Simulation summary

With DFT-r2SCAN, we obtain for Rb2SrCeO4 [P2/m] a field gradient Vzz (Sr) of 10.1 ×10²¹ V/m², a field gradient's asymmetry (Sr) of 0.60, a quadrupole coupling size (Sr) of 74.8 MHz, a highest NQR line (Sr) of 12.1 MHz, a field gradient Vzz (Ce) of 22.3 ×10²¹ V/m² and a field gradient's asymmetry (Ce) of 0.29.
With DFT-r2SCAN, we obtain for K4Y3ScO8 [R-3m] a field gradient Vzz (Y) of 9.43 ×10²¹ V/m², a field gradient's asymmetry (Y) of 0.20, a field gradient Vzz (Sc) of 2.47 ×10²¹ V/m², a field gradient's asymmetry (Sc) of 0.00, a quadrupole coupling size (Sc) of 13.1 MHz and a highest NQR line (Sc) of 2.81 MHz.